Calculated properties

With r2SCAN molecular dynamics, we obtain for the recoil ejection of TiCl from the surface of (100)-oriented TiN with 1.4 × 10¹⁴ chlorine atoms/cm² added to its bare surface (entire TiCl fragment knocked perpendicularly away from the surface, initially held by 5 Ti–N bonds with its Ti atom 2.35 Å lower than the highest atom, lateral cell area 0.71 nm², 0 K) (remark: not checked against measurements) an outward kinetic energy left to the TiCl once it has escaped (estimated after a recoil of 8.739 eV) of 0.16 eV, an outward kinetic energy left to the TiCl once it has escaped (estimated after a recoil of 9.398 eV) of 0.79 eV and an outward kinetic energy left to the TiCl once it has escaped (estimated after a recoil of 11.87 eV) of 3.03 eV.